First-principles data

Crystal; Case; Method; Remark; Solute energy relative to that at its most favourable site in bulk Mo (negative values indicate a segregation tendency) [eV]
interstitial C at the asymmetric 52.2° grain boundary (3 -4 0)/(2 -11 10) (Σ75) in bcc Mo; site ranked 1 of 140 from the most stable by a learned potential, 0.67 solute atoms per nm²; DFT (r2SCAN); not checked against measurements; -2.40